First-principles data

| Compound | System | Method | Remark | p/N_A |
|---|---|---|---|---|
| AlSb (F-43m) with Mg on 6.25% of the Al sites (1.1×10²¹ cm⁻³) | periodic array of neutral dopants, at the undoped r2SCAN+rVV10 lattice, no spin-orbit coupling | TASK on r²SCAN geometries | not checked against measurements | 1 |